First-principles data

According to HSE, Fe on Ta's site in SrGaTaO5 (space group C2/c) has a (2−/3−) level relative to the valence band maximum of 4.63 eV and a (2−/3−) level's depth below the conduction band minimum of 0.59 eV.
At the r²SCAN level, a (103)-oriented tetragonal MnCo2Ga3 surface (space group P4/mmm) (MnCoGa2-terminated, with CoGa beneath) shows a specific surface energy of 1.35 J m-2.
At the r2SCAN with HSE06 band edges level, the oxygen self-interstitial in cubic Sr2CoTaO6 (space group Fm-3m) (remark: further charges may be stable) shows a no-phonon line energy for hole trapping by the defect in charge state -1 of 2.99 eV, a relaxation energy E_rel (hole capture, initial charge -1) of 1.55 eV, a free-to-bound emission peak (radiative hole capture, initial q = -1) of 1.44 eV and a free-to-bound emission linewidth at 300 K (hole capture in charge state -1) of 0.70 eV.
According to r2SCAN+rVV10 with HSE06 band edges, a sulfur-site vacancy in triclinic Sb8Se9S3 (space group P-1) (site 2i at 0.18 0.94 0.12) (remark: further charges may be stable) has a (2+/0) level relative to the valence band maximum of 0.85 eV, a (2+/0) level's depth below the conduction band minimum of 0.64 eV, a (0/2−) level relative to the valence band maximum of 1.04 eV and a (0/2−) level's depth below the conduction band minimum of 0.45 eV.
According to r2SCAN+rVV10, a (001)-oriented monoclinic Zn(N3)2 surface (space group P21/c) (N-terminated, with N, N (out of 3 N), N, 2 N (out of 3 N), Zn and N beneath) has an isotropic surface stress f (tensile positive) of 0.2 N/m.
At the HSE level, the complex formed by an oxygen-site vacancy and hafnium-site magnesium in monoclinic HfZrO4 (space group Pc) (an ordered alloy) (remark: the host may rearrange around Mg_Hf–v_O(+2); a lower state of Mg_Hf–v_O(+2) may be missing) shows a metastable (2+/+) level relative to the valence band maximum of 1.32 eV and a metastable (2+/+) level's depth below the conduction band minimum of 4.26 eV.
At the r2SCAN with HSE06 band edges level, phosphorus-site oxygen in monoclinic Mg2Si2AsP3 (space group C2) (site 2b at 0 0.72 0.5) shows a (+/0) level relative to the valence band maximum of 1.12 eV, a (+/0) level's depth below the conduction band minimum of 0.81 eV, a (0/−) level relative to the valence band maximum of 1.45 eV and a (0/−) level's depth below the conduction band minimum of 0.48 eV.
According to r2SCAN with HSE06 band edges, the oxygen self-interstitial in tetragonal SrCu2O2 (space group I41/amd) (in the growth that favours it most) (remark: further charges may be stable) has a defect formation energy at mid-gap of 1.17 eV.